With B1WC, we obtain for SSeTeZn3 (Cm, #8) a calculated electronic band gap of 1.98 eV.

With WC, we obtain for CsKS (P4/nmm, #129) a harmonic mean of the directional hole effective masses of 1.634 m_e.

With PBEsol, we obtain for AlCuGa2Ir2Ti3 (Amm2, #38) a lowest optical-branch frequency at the BZ center (negative for an imaginary mode) of 94.48 cm⁻¹.

With PBEsol+DMFT, we obtain for Al2PtTi (P4/mmm, #123) a max. long-lived d moment (PM state) of 0.174 μB, a largest equal-time local magnetic moment of any d shell of 1.639 μB and a quasiparticle mass renormalization of 1.142.

With PBEsol+U+D3(BJ)-ATM, we obtain for Li2CdBr4 (P-42m) a harmonic mean of the directional hole effective masses of 0.891 m_e, a G_VRH of 6.25 GPa, an E_VRH of 16.84 GPa, a single-crystal elastic constant C11 of 22.11 GPa and a single-crystal elastic constant C12 of 15.23 GPa.

With HSE06, we obtain for C3Ge2Si5 (I-4m2, #119) a near-Fermi-level density of states (DOS, window half-width ≈ 0.2 eV) of 0.128 states/eV per atom.

In the lab, unstrained ZnS (2H, P63mc) shows a band gap of 3.91 eV (2 K, gap at Gamma). Calculations on wurtzite zinc monosulfide (P6_3mc, #186) (under biaxial strain of -1% in the (10-10) plane) with M06-2X yield a calculated smallest direct gap of 6.223 eV.

Calculations on AgLi3 (Cmmm, #65) with r2SCAN yield an electron-phonon coupling parameter of 0.479 and an electronic mean free path at T = 300 K of 8.838 nm.

With MACE-MPA-0 (machine-learned potential), we obtain for YAg5 (F-43m) a ΔHf of -0.18 eV atom⁻¹.

Calculations on CaF6InV (P312, #149) (uniaxial strain ε = -2.25% along [0001]) with PET-OMat-S (machine-learned potential) (remark: without LO-TO splitting) yield a top zone-centre optical mode of 471 cm⁻¹.

Calculations on BrCdF5KSb (P1, #1) with PBEsol yield a volume of 22.1 Å³/atom.

In experiments on FeO3Ti (R-3), the ordered moment is 4 μB (for Fe, approximate, neutron diffraction). Calculations on FeO3Ti (Amm2, #38) with r2SCAN yield a largest on-site spin moment of 3.525 μB.

Calculations on NaCuSe (Cmcm) (at 2 GPa) with DD-PBE0 yield a calculated smallest direct gap of 3.167 eV.

Calculations on zirconium dialuminide (P6/mmm, #191) with LDA+SOC yield a near-Fermi-level density of states (DOS, window half-width ≈ 0.2 eV) of 0.403 states/eV per atom.

With PBEsol, we obtain for SrMg2H6 (P4/mmm) (at 12 GPa) a volume of 10.3 Å³/atom.

Calculations on CaCsH4Na (I4mm, #107) with PBEsol yield a density ρ of 2.446 g/cm^3, a nearest-neighbor distance averaged over all atoms of 2.366 Å, a lattice constant a of 4.388 Å, a lattice constant c of 14.10 Å and an average Na-site bond length (9 nearest neighbors) of 2.943 Å.